Formula, Space group, System, Method, Result
orthorhombic LuOH, "Fddd, no. 70", under an applied pressure of 9 GPa, HSE06, computed direct band gap 3.784 eV
tetragonal HfSi3C4, "P-4m2, no. 115", -, PBEsol, density 5.560 g/cm³; average nearest-neighbor distance 1.933 Å; lattice parameter a 3.183 Å; length of lattice vector c 9.160 Å; avg. NN distance at the Hf site (4 neighbors) 2.117 Å
TiTaSi4, Amm2, "+1.5% biaxial strain in the (001) plane, other dimensions held", PBEsol, average nearest-neighbor distance 2.534 Å; smallest first-neighbour distance of silicon 2.430 Å; distance from Si to its farthest first-shell neighbor 2.794 Å
tetragonal ordered Hf0.5Zr0.5O2, "I41/a, no. 88", -, HSE06@PBE, computed direct band gap 6.328 eV
monoclinic Cu2AgCo2, "C2/m, no. 12", uniaxial strain ε = +2% along [001], EAM (force field), cell volume per atom 13 Å^3/atom
hexagonal lanthanum oxide, -, under +4.5% shear between [1-100] and [11-20], PBEsol, average nearest-neighbor distance 2.405 Å; smallest first-neighbour distance of oxygen 2.347 Å; distance from O to its farthest first-shell neighbor 2.760 Å
orthorhombic Ga4PAs2Sb, "Amm2, no. 38", "uniaxial ε_[010] = +2%, ε⊥ = 0", GFN1-xTB (tight binding), strain energy per atom 3.133 meV/atom; uniaxial stress (tension positive) 1.978 GPa
Si4Ge3Sn, Cm, +2.4% uniaxial strain along [010], PBE0, computed bandgap energy 1.4 eV